Calculated properties

m-zirconium dioxide, La substitutional on Zr neighboring the H interstitial (La_Zr–H_i), charge -1, spin 1/2, about C1 symmetry, nucleus: Zr with 7 O at 2.09 to 2.27 Å, 3.32 Å from the atom with the most spin by DD-PBE0 on HSE06 geometries (remark: hardly checked against measurements for such a metal; this charge is never the stable one; the orbital term is left out, and may be large; the isotropic part lacks core polarization) → ⁹¹Zr anisotropic hyperfine coupling constant b (A∥ = a + 2b) -5.39 MHz